Q: What does rev-vdW-DF2 give for atomic Cl adsorbed on Si-terminated tetragonal WSi2(112) precovered with 7.2 O per nm² (1.24 nm² cell) (remark: the surface itself rearranges; the layer rearranges into a lower form than its reference; the layer has a lower arrangement that the search missed; the search may have missed a lower arrangement of the layer; may include a further rebuilding of the surface)?
A: The net Bader charge of the adsorbate is -0.74 e, the work function change upon adsorption, ΔΦ is 0.25 eV and the harmonic ν_max of the adsorbate is 332 cm^-1.

Task: estimate the rev-vdW-DF2 result for Cl adatom on Rh(111) precovered with 9.9 AlCl per nm² (1.01 nm² cell) (remark: the layer rearranges into a higher form than its reference, and a lower one may exist).
Answer: net Bader charge of the adsorbate -0.37 e, work function change upon adsorption, ΔΦ 0.22 eV and harmonic ν_max of the adsorbate 241 cm^-1

Task: estimate the r2SCAN+rVV10 result for clean beta-phase Si3N4(0001) substrate after MoF6 adsorption (coverage 0.67 per nm², intact) (remark: partly dissociated, with a bond stretched by over 18%; the gap nearly closes, so it's sensitive to the cell and method; the surface is metastable, as it has a lower form; at best metastable, as a reacted form is lower in r2SCAN+rVV10).
Answer: net Bader charge of the adsorbate -0.70 e, ΔE_vac on adsorption 0.35 eV and unsigned net spin moment of the adsorbate by Hirshfeld population analysis 0.74 μ_B

Task: estimate the rev-vdW-DF2 result for the CO/CoAl(110) adsorption system (Al/Co-terminated, 5.5 AlCl/nm² preadsorbed) (0.91 nm² cell).
Answer: net Bader charge of the adsorbate -0.35 e, work function change upon adsorption, ΔΦ 0.08 eV and harmonic ν_max of the adsorbate 1934 cm^-1

Task: estimate the rev-vdW-DF2 result for Mo(PF3)6 on CO/Mo(110) at a precoverage of 8.0 CO/nm² (1.75 nm² cell).
Answer: net Bader charge of the adsorbate -0.02 e, work function change upon adsorption, ΔΦ -0.11 eV and harmonic ν_max of the adsorbate 912 cm^-1

Q: What does rev-vdW-DF2 give for Al(C2H5)3 on the Al/Sc-terminated (111) surface of Al3Sc at an initial Br coverage of 6.9 atoms nm⁻² (1.16 nm² cell)?
A: The net Bader charge of the adsorbate is -0.03 e, the work function change upon adsorption, ΔΦ is 0.14 eV and the harmonic ν_max of the adsorbate is 2991 cm^-1.

Q: What does rev-vdW-DF2 give for CoCl on the Si-terminated (111) surface of CoSi2 precovered with 5.4 Co/nm² (1.12 nm² cell)?
A: The net Bader charge of the adsorbate is -0.23 e, the work function change upon adsorption, ΔΦ is 0.26 eV and the harmonic ν_max of the adsorbate is 329 cm^-1.

Q: What does r2SCAN+rVV10 give for W(CO)6 on the Si(100)-(2×1):F surface, one F on every dimer atom (coverage 0.85 per nm², intact)?
A: The net Bader charge of the adsorbate is 0.01 e and the ΔE_vac on adsorption is -0.36 eV.

Q: What does rev-vdW-DF2 give for Al(CH3)2Cl on the Al-terminated (100) surface of RuAl precovered with 5.6 Cl/nm² (1.07 nm² cell) (remark: the search may have missed a lower arrangement of the layer)?
A: The net Bader charge of the adsorbate is -0.27 e, the work function change upon adsorption, ΔΦ is -0.42 eV and the harmonic ν_max of the adsorbate is 3008 cm^-1.

Q: What does rev-vdW-DF2 give for CH2CH2I on CH2CHCH2/Ir(111) at a precoverage of 2.9 CH2CHCH2/nm² (1.03 nm² cell) (remark: the layer rearranges into a higher form than its reference, and a lower one may exist)?
A: The net Bader charge of the adsorbate is 0.08 e, the work function change upon adsorption, ΔΦ is -0.04 eV and the harmonic ν_max of the adsorbate is 3033 cm^-1.

Q: What does r2SCAN+rVV10 give for adsorbed RuO4 on clean In0.5Ga0.5As(110) (coverage 0.69 per nm², intact) (remark: the alloy is an ordered stand-in; a bond of the surface opens)?
A: The net Bader charge of the adsorbate is -2.14 e and the ΔE_vac on adsorption is 0.02 eV.

Q: What does r2SCAN+rVV10 give for pyridine adsorbed on bare amorphous Al2O3 (coverage 0.90 per nm², intact) (remark: one small patch, and a learned potential made the glass; a bond of the surface opens)?
A: The net Bader charge of the adsorbate is 0.03 e and the ΔE_vac on adsorption is -1.66 eV.

Q: What does rev-vdW-DF2 give for SiH2I on the Si-terminated (111) surface of NiSi2 precovered with 8.7 Cl/nm² (1.15 nm² cell) (remark: the surface itself rearranges; an adsorbed state may be short-lived)?
A: The net Bader charge of the adsorbate is 0.13 e, the work function change upon adsorption, ΔΦ is -0.05 eV and the harmonic ν_max of the adsorbate is 2210 cm^-1.

Task: estimate the rev-vdW-DF2 result for Co(CH3CH(CH2)NC(CH3)NCH(CH3)CH3) adsorbed on Co/Si-terminated CoSi(100) precovered with 15.4 Si per nm² (1.56 nm² cell) (remark: the surface itself rearranges; the layer rearranges into a higher form than its reference, and a lower one may exist; the layer is metastable).
Answer: net Bader charge of the adsorbate -1.64 e, work function change upon adsorption, ΔΦ -0.99 eV and harmonic ν_max of the adsorbate 3116 cm^-1

Q: What does r2SCAN+rVV10 give for Si2Cl6 adsorbed on Si0.5Ge0.5(100) with OH on the Si and H on the Ge of each dimer, on alternate sides of the row (coverage 0.82 per nm², intact) (remark: one random arrangement of the alloy)?
A: The net Bader charge of the adsorbate is -0.02 e and the ΔE_vac on adsorption is 0.27 eV.

Task: estimate the rev-vdW-DF2 result for SiH2I2 adsorbed on Si-terminated C54-TiSi2(111) precovered with 15.4 F per nm² (1.36 nm² cell) (remark: the surface itself rearranges; the layer rearranges into a lower form than its reference; the layer has a lower arrangement that the search missed; may include a further rebuilding of the surface).
Answer: net Bader charge of the adsorbate 0.08 e, work function change upon adsorption, ΔΦ -0.05 eV and harmonic ν_max of the adsorbate 2189 cm^-1